We ran PET-MAD-S 1.6 (machine-learned potential) on Ti2AgGa [Fm-3m] (remark: doubtful: the cell is unstable against strain in DFT) and found that its C11 is 91.25 GPa, its C12 is 129.7 GPa and its C44 is 56.79 GPa. When MgZrO3 [No. 155] is calculated with DFT-HSE06, the theoretical electronic band gap is 5.1 eV. We ran r2SCAN+rVV10 on AgSn2 [No. 166] and found that its E_form is 0.1 eV/atom. We ran DFT-r2SCAN on LuScSe2BrCl [No. 25] (remark: doubtful: it includes the strain energy of another functional's geometry) and found that its E_form is -2.2 eV/atom. We ran MACE-MPA-0 (machine-learned potential) on Pb4ZnS3Se2 [No. 160] and found that its frequency of the lowest Γ-point optical mode (negative values denote imaginary frequencies) is -42.92 cm-1. When Ta2NbB6 [No. 191] is calculated with DFT-PBEsol, the frequency of the lowest Γ-point optical mode (negative values denote imaginary frequencies) is 149.1 cm-1, the phonon-limited in-plane resistivity ρab at 300 K is 10.10 uOhm cm, the phonon contribution to the c-axis resistivity at 300 K is 10.00 uOhm cm, the λep is 0.786 and the mean free path le of conduction electrons at 300 K is 6.682 nm. We ran HISS on IrCoSi2 [No. 31] (cell parameters taken from IrPdSi2) and found that its theoretical electronic band gap is 0.0 eV. We ran r2SCAN+D3(BJ)-ATM on FrTl2NbSe4 [No. 121] and found that its reciprocal of the direction-averaged inverse hole effective mass is 0.613 m_e and its maximum phonon frequency at Γ (simulation cell) is 315.5 cm-1. We ran DFT-HSE06 on Ge2MnSe4 [No. 166] and found that its mean density of states in a window of roughly ±0.2 eV centred on EF is 0.269 states/eV per atom, its spin polarisation in the vicinity of the Fermi level is 31.53 % and its largest on-site spin moment is 4.221 μB. We ran DFT-HSE06 on inverse perovskite La3InO (remark: without LO-TO splitting) and found that its maximum zone-center phonon frequency (no LO-TO splitting) is 339 cm-1. When Y3PBi2 [P-3m1] is calculated with DFT-HSE06, the C33 is 112.5 GPa, the C44 is 55.82 GPa, the Hill-averaged Poisson ratio is 0.247, the longitudinal wave velocity of the polycrystalline aggregate is 4.170 km/s, the polycrystalline shear wave velocity is 2.416 km/s and the Debye temperature from elastic wave velocities is 262.6 K. We ran DFT-r2SCAN on ZnAl2SeTe3 [No. 1] (ε_[001] = -1.5%, uniaxial) and found that its volume per atom is 29 Å^3/atom. We ran vdW-DF-cx on CdYAsSe [R3m] and found that its E_form is -0.7 eV/atom. When PdAs2 [No. 15] is calculated with DFT (LDA), the Debye temperature from elastic wave velocities is 308.3 K. When ordered Sc0.5Al0.5N [No. 160] (+3% biaxial strain in (0001), no Poisson relaxation) is calculated with DD-RSH-CAM, the theoretical electronic band gap is 4.4 eV. When CaAgGaTe3 [No. 8] is calculated with PET-MAD-S 1.6 (machine-learned potential), the E_form is -0.7 eV/atom. When TiIrAgCu [No. 216] is calculated with vdW-DF2, the mean density of states in a window of roughly ±0.2 eV centred on EF is 0.773 states/eV per atom and the average vF is 3.468 10⁵ m/s. We ran DFT-r2SCAN on HfTiPd2W2 [Imm2] (+0.75% uniaxial strain along [010]) and found that its frequency of the lowest Γ-point optical mode (negative values denote imaginary frequencies) is -32.59 cm-1. When NiTeSe [No. 156] (cell parameters taken from PdTeSe) is calculated with DFT-r2SCAN, the theoretical electronic band gap is 0.0 eV. When RuPtGaGe [No. 216] is calculated with HSE12s, the mean density of states in a window of roughly ±0.2 eV centred on EF is 0.846 states/eV per atom and the average vF is 3.484 10⁵ m/s. When WRuPtPd [Pmmm] is calculated with DFT-PBEsol (remark: without LO-TO splitting), the maximum zone-center phonon frequency (no LO-TO splitting) is 207 cm-1. When ScRuCoIn [No. 216] is calculated with DFT-HSE06, the C44 is 82.86 GPa, the Hill-averaged Poisson ratio is 0.288, the longitudinal wave velocity of the polycrystalline aggregate is 5.532 km/s, the polycrystalline shear wave velocity is 3.019 km/s and the Debye temperature from elastic wave velocities is 401.4 K. We ran B3LYP on SrSiF6 [Fm-3m] (on the lattice of SrTiF6) and found that its theoretical electronic band gap is 8.9 eV. When ordered Mg0.5Zn0.5O [No. 160] (biaxially strained by +2% in the (0001) plane) is calculated with DFT (LDA), the volume per atom is 12 Å^3/atom. We ran vdW-DF3-opt2 on La4Ag3Zn [No. 123] (under 2 GPa) and found that its volume per atom is 26 Å^3/atom. When Bi3SbO8 [No. 2] is calculated with r2SCAN+D3(BJ)-ATM (remark: doubtful), the reciprocal of the direction-averaged inverse hole effective mass is 2.877 m_e. We ran mBEEF on SO2 [No. 1] (under 2 GPa) and found that its theoretical electronic band gap is 3.0 eV. We ran DFT-PBEsol on MnCd3O4 [No. 47] (remark: not the ground state) and found that its mean density of states in a window of roughly ±0.2 eV centred on EF is 0.166 states/eV per atom, its spin polarisation in the vicinity of the Fermi level is 82.11 % and its largest on-site spin moment is 4.186 μB. We ran MGGAC on Ba3MoS6 [No. 12] (remark: doubtful) and found that its conduction-band effective mass is 0.49 m_e. When SrCaMgS3 [C2/c] is calculated with PBEsol+D3(BJ), the E_form is -2.2 eV/atom. We ran r2SCAN+D4 on CsSiH2 [No. 5] and found that its relative permittivity εr (electronic contribution, averaged over directions) is 3.208 and its n∞ (orientational average) is 1.791. When Ta3NbCo4Si4 [No. 215] is calculated with M06-SX, the ΔE_mix vs. F-43m NbCoSi and F-43m TaCoSi is -0.164 meV atom⁻¹.